DFT results

LuCoC (P4/mmm) by r²SCAN → density 9.54 g/cm³, energy above competing phases 65 meV/atom, cohesive energy 5.88 eV/atom, states at Fermi level 0.30 per eV per atom
SrCaAu₂As₂ (Pnnm, #58) by r²SCAN → volume 23.6 Å³/atom